Simulation summary

In solute at the Σ9(221)[1-10] STGB in bcc Mo, area per solute atom of 0.89 nm² by DFT (r2SCAN) (remark: not checked against measurements) -> solute segregation energy at the fracture surface, lowest-energy site of both surfaces, relative to a substitutional site in bulk Mo (negative means attraction to the surface) -2.62 eV